Formula	Symmetry	Theory	Lowest optical phonon at the zone centre (negative if imaginary) [cm⁻¹]
AuInSb2	P3m1, no. 156	revPBE	24.68
Si4V3Zr	Pm, no. 6	PET-MAD-S 1.6 (machine-learned potential)	168.5